First-principles data

We ran r2SCAN on a neutral Sr-on-Ca antisite in tetragonal SrCa₂Al intermetallic in P4/mmm (32-atom supercell) and found that its density of states within about 0.4 eV of the Fermi level is 0.854 states/eV per atom.
We ran r²SCAN+rVV10+SOC on a Pb dopant on a Ge site (site 1 of 5) in monoclinic titanium gallium germanide Ti₄GaGe₇ in C2 (1-in-28 replacement) and found that its density of states within about 0.4 eV of the Fermi level is 0.284 states/eV per atom.